Calculated properties

r2SCAN+rVV10 gives a surface O atom (bonded to 4 Mg, and to Zr of the adsorbate; 0.6 Å above the adsorbate-free surface's top heavy atom) beside intact adsorbed ZrCp(NMe2)3 on pristine MgO(100) (θ = 0.71 nm⁻²) (remark: a bond of the surface opens) a d_min(O–Mg) of 2.17 angstrom, a max. O-Mg bond distance of 2.26 angstrom and an O(surface)-Zr(adsorbate) bond distance of 2.27 angstrom.